At the DFT-PBE level, Dy2PrFe6Ni3 intermetallic (R-3m) shows a formation energy of -0.11 eV/atom. According to DFT-PBE, NaBeAs (P63/mmc) has a bulk modulus B of 45 GPa. According to DFT-PBE, R-Nb2O5 (C2/m) has a conventional-cell β of 90.67 degrees. According to DFT (LDA), GaAl4P4As (R3m) (under 8 GPa pressure) has a theoretical minimum direct band gap of 2.028 eV. According to DFT (LDA), a sheet of ordered Hf0.8Zr0.2S2 has an E_vac − E_CBM of 5.46 eV. According to DFT-PBEsol, WSTe (Pm) has a theoretical minimum direct band gap of 0.735 eV. According to DFT-PBEsol, ordered Hf0.75Zr0.25O2 (Pmm2) (under 6 GPa pressure) has a lattice constant a of 3.545 Å, a b-axis lattice constant of 7.089 Å, a unit-cell edge length c of 5.098 Å, a density of 9.781 g/cm3, a mean nearest-neighbor separation of 2.062 Å and a min. Hf–1NN distance of 2.060 Å. At the PET-OMat-S+D3(BJ) (machine-learned potential) level, potassium nickel chloride (K2NiCl4) (P4/mmm) (remark: without LO-TO splitting) shows an ω_max(Γ) of 353 1/cm. At the GLLB-SC level, alpha-quartz SiO2 (P3221) (remark: doubtful) shows a harmonic average of the effective mass of holes over crystal directions of 4.728 m_e. At the DFT-PBE level, ε-CoSi shows a volume of 10.9 Å³ per atom. At the DFT-PBEsol level, gamma-Nb4N3 (I4/mmm) shows a formation energy of -1.21 eV/atom. According to rVV10, ordered GeTe0.5Se0.5 (Pmc21) has a lattice constant a of 4.134 Å, a b-axis lattice constant of 4.546 Å, a unit-cell edge length c of 11.81 Å, a density of 5.265 g/cm3, a mean nearest-neighbor separation of 2.668 Å and a min. Ge–1NN distance of 2.586 Å. In experiments on C (Fd-3m), the smallest direct gap is 7.35 eV (diamond). At the DFT-PBE level, diamond (C) shows a theoretical minimum direct band gap of 5.620 eV. According to DFT-PBEsol, FePI (Pmn21) (+2% uniaxial strain along [010], other dimensions held) (remark: doubtful) has a min. I–1NN distance of 2.592 Å and a maximum first-shell bond length around iodine of 2.907 Å. At the DFT (LDA) level, magnesium tin oxide (MgSn3O4) (Cm) (remark: doubtful: it includes the strain energy of another functional's geometry) shows a formation energy of -1.69 eV/atom. According to PBE+D3(BJ), ordered GaSe0.5S0.5 (R3m) (remark: doubtful) has a unit-cell edge length c of 23.50 Å. At the DFT-PBE level, Nb2CN (C2/m) shows a lattice constant a of 9.968 Å, a b-axis lattice constant of 4.435 Å, a unit-cell edge length c of 6.342 Å, a density of 7.950 g/cm3, a mean nearest-neighbor separation of 2.196 Å and a conventional-cell β of 108.8 degrees. At the MACE-MPA-0 (machine-learned potential) level, hafnium tin sulfide (HfSnS4) (I-4) shows a Hill-averaged shear modulus GH of 4.70 GPa, an E_Hill of 11.14 GPa, an elastic modulus C11 of 13.77 GPa, an elastic modulus C12 of -3.72 GPa, an elastic modulus C13 of 6.40 GPa and an elastic modulus C33 of 17.03 GPa. At the DFT-PBE level, iridium platinum nickel silicide (Ir2PtNiSi4) (Pm) (lattice parameters set to Co2PtNiSi4 values) (remark: doubtful: the k-mesh, or the interpolation on it, may be too coarse) shows a density of states within about 0.2 eV of the Fermi energy of 0.224 states/eV per atom. At the rev-vdW-DF2 level, ordered PbS0.25Se0.75 (Pmm2) shows a lowest ω_opt(Γ) (< 0 if imaginary) of 15.03 1/cm. At the DFT-PBEsol level, a sheet of BiAsSeTe2 shows a VBM depth below vacuum of 5.02 eV. At the DFT-PBE level, a sheet of WSeS (ε = +2.25% along the shortest lattice translation, zero transverse strain) shows an electron band mass of 0.31 m_e. In the lab, unstrained EuO (rock salt, Fm-3m) shows an ordered moment of 6.9 μB (for Eu). At the DFT-PBE level, rock-salt EuO (+1% [111] uniaxial strain) shows a mean magnitude of the group velocity on the Fermi surface of 1.352 10⁵ m/s, a highest spin moment of any atom of 6.574 μB, a ΔE vs. the undeformed cell of 0.551 meV per atom and a uniaxial stress σ (positive in tension) of 1.408 GPa. According to DFT-PBEsol, molybdenum nickel telluride (Mo6NiTe8) (R-3) (lattice parameters set to Mo6NiSe8 values) has a mean nearest-neighbor separation of 2.522 Å and an average Te-site bond length (4 nearest neighbors) of 2.626 Å. At the DFT-PBE level, Ba2CaTeO6 (I4/m) shows an ε(0) of 19.7. At the RPBE level, AgAu2Pt intermetallic (F-43m) shows a lowest ω_opt(Γ) (< 0 if imaginary) of 81.95 1/cm. At the DFT-HSE06 level, a sheet of magnesium bromide (MgBr2) shows a VBM depth below vacuum of 8.18 eV. At the DFT-PBE level, barium manganese selenide (BaMnSe2) (R-3m) (under 6 GPa pressure) shows a total magnetic moment per atom of 1.25 μ_B/atom. At the SevenNet-0 (machine-learned potential) level, gallium aluminum nitride (Ga5AlN6) (P3m1) shows a volume of 11.5 Å³ per atom. According to PET-OMat-S (machine-learned potential), titanium palladium silicide (TiPdSi2) (Pmc21) has a volume of 15.0 Å³ per atom. According to PET-OMat-S (machine-learned potential), FeRu intermetallic (R-3m) (remark: not the ground state; without LO-TO splitting) has an ω_max(Γ) of 207 1/cm. At the RPBE level, Pb5C3Ge2 (P3m1) shows a density of states within about 0.2 eV of the Fermi energy of 0.247 states/eV per atom.